Calculated properties

compound, method, result
W Σ13(320) GB + B_i (site 1), r2SCAN, ΔE_seg per defect -4.02 eV; excess volume 0.369 angstrom; specific grain boundary resistance 1.205 fΩ m²
"O→Si⁴⁺→O hopping pathway for O in a-SiO2 at ε = +5.0% (structure G, site 62, θ(Si–O–Si) = 130°, 134°)", PET-MAD (a learned potential), ΔE of the hop -0.556 eV; Em 1.62 eV
-2%-strained iridium (111) surface with adsorbed O atoms, the mean of r2SCAN and BEEF-vdW, "O adatom adsorption energy (1/4 ML) -1.48 eV; ΔE_ads(O, 1/4 → 1/2 ML) -1.17 eV; differential O adsorption energy from 1/2 to 1 ML 0.0154 eV; Φ(1/4 ML) − Φ(clean) 0.30 eV; O–surface stretching frequency at 1/4 ML 507 1/cm; energy of interchanging the first and second layers of the O-covered surface 0.00 eV atom⁻¹"
Σ3(112) GB of Mo with O_i at site 3 and S_Mo at the loose site (2× cell), PET-MAD (a learned potential), ΔE_seg per defect -1.24 eV; grain boundary energy -1.04 J/m²; excess volume 0.827 angstrom
O adlayer on a monolayer Os film on Pt(111) under an imposed strain of +8.3%, RPA (VASP), "O adatom adsorption energy (1/4 ML) -4.02 eV; ΔE_ads(O, 1/4 → 1/2 ML) -3.14 eV; differential O adsorption energy from 1/2 to 1 ML -1.76 eV"
"Sb for Ge in plane 2 (site 4, with 3 Ge and 1 Si as neighbours) at a contact of amorphous Ti0.33(Si,Ge)0.67 on Si0.5Ge0.5, sample 1", "r2SCAN (VASP, relaxed, spin orbit: False)", energy of segregation from the bulk -0.664 eV; change in electron Schottky barrier height -0.615 eV; V_doped − V_undoped 7.02 Å^3
"Ga for Ge in plane 1 (site 3, with 1 Ti, 2 Ge and 1 Si as neighbours) at a contact of amorphous Ti0.33(Si,Ge)0.67 on Si0.5Ge0.5, sample 2", "a tunnelling model on r2SCAN (VASP, relaxed)", log₁₀ of the contact resistance-area product in Ω·cm² -9.25
(10-11) GB in ruthenium decorated with O in void 1 and missing both its loosely packed and its tightly packed Ru atom, PET-MAD (a learned potential), ΔE_seg per defect -1.88 eV; grain boundary energy -0.965 J/m²; excess volume 0.575 angstrom
"Σ13(320) grain boundary in Mo, second form, with C in hole 1 and C in hole 2 and H in hole 3", "LDA (Quantum ESPRESSO, on a learned potential's structure)", ΔE_seg per defect -1.73 eV; grain boundary energy -0.243 J/m²
+3%-strained copper (111) surface with adsorbed O atoms, the mean of r2SCAN and BEEF-vdW, "O adatom adsorption energy (1/4 ML) -1.69 eV; ΔE_ads(O, 1/4 → 1/2 ML) -0.482 eV; differential O adsorption energy from 1/2 to 1 ML 0.924 eV; Φ(1/4 ML) − Φ(clean) 1 eV; O–surface stretching frequency at 1/4 ML 428 1/cm; energy of interchanging the first and second layers of the O-covered surface 0.00 eV atom⁻¹"
"Ge diffusion along Si⁴⁺–O–Si⁴⁺ in a-SiO2 (model G, site 27, ∠Si–O–Si = 131°) at ε = +8.0%", PET-MAD (a learned potential), ΔE of the hop 0.0549 eV; Em 0.871 eV
Σ19(116) boundary in copper with a tight-site vacancy and sulfur occupying both interstice 1 and the spacious substitutional site, r2SCAN, ΔE_seg per defect -0.767 eV; excess volume 1.04 angstrom; specific grain boundary resistance 0.5908 fΩ m²
"P substituting for Ge in the film of an amorphous Ti0.50(Si,Ge)0.50 contact on Si0.5Ge0.5 (site 3, 1 Ti and 3 Ge neighbors, sample 11)", "r2SCAN (VASP, relaxed)", energy of segregation from the bulk -1.12 eV; change in electron Schottky barrier height -0.0115 eV; V_doped − V_undoped 0.509 Å^3
"In for Si in plane 2 (site 2, with 4 Si as neighbours) at a contact of amorphous Ti0.50Si0.50 on Si, wide sample 4", HSE06 with spin–orbit coupling, energy of segregation from the bulk -2.42 eV; change in electron Schottky barrier height 0.175 eV
Σ17(530) Mo grain boundary doped interstitially with O at position 2, "LDA (CP2K, unrelaxed, minimal basis)", specific grain boundary resistance 0.5589 fΩ m²
"a Σ3(112) grain boundary in Mo with C in hole 2 and its tight atom taken out, in a 2-fold cell", r2SCAN, ΔE_seg per defect -1.27 eV; excess volume 0.641 angstrom